[r2SCAN] Co2AgCu [P4mm] (remark: without LO-TO splitting): highest zone-center phonon = 255 cm-1